First-principles data

Task: estimate the DFT (PBE) result for CuIn4GaS8 (No. 216) (-1% biaxial strain in the (111) plane).
Answer: V/N 21.6 Å³/atom